formula	space group	case	functional	remark	result
cubic yttrium sesquioxide	-	complex formed by a substitutional germanium impurity at the yttrium site and a substitutional nitrogen impurity at the oxygen site (Ge_Y–N_O), charge +1, C1 symmetry, local vibrational mode: the 3rd highest of 4	RPBE at r2SCAN's lattice	its lab check passed, but had no case like this; may lie within the host's longitudinal optical band	harmonic wavenumber 621 cm-1
TiN(111), with a full layer of O in the places of the next N, and H on one O in three	-	band of the rock of CH3 bonded to Si (the highest in wavenumber of 3 such; 3 modes per cell) at the reacting site after the step O-H* + SiMe3(NMe2) → O-SiMe3* + HNMe2, 0.9 nm² cell	PBEsol	such values missed their lab check in r2SCAN+rVV10; an idealized termination; the product may have lower forms	harmonic wavenumber (intensity-weighted mean) 835 cm-1
HfO2 (hafnium(IV) oxide)	Pca2_1	complex formed by a substitutional carbon impurity at the oxygen site and a hydrogen interstitial (C_O–H_i), charge +3, at a 3-fold site of O, C1 symmetry, local vibrational mode: the highest of 5, mainly a stretch of C-H	r2SCAN	-	harmonic wavenumber 3018 cm-1; harmonic wavenumber (D in place of the defect's H) 2208 cm-1; harmonic wavenumber (¹³C in place of ¹²C at the defect's C) 3011 cm-1
uncovered (0001) face of ruthenium	-	band of the rock of CH3 bonded to N (mixed with the Hf-N stretch of N bonded to two C and Hf; skeletal bend at N bonded to two C and two Ru; the 4th highest in wavenumber of 4 such; 2 modes per cell) at the reacting site after the step Hf(NMe2)4 → Hf(NMe2)3* + NMe2*, 1.0 nm² cell	PBEsol	such values missed their lab check in r2SCAN+rVV10; the product may have lower forms	harmonic wavenumber (intensity-weighted mean) 502 cm-1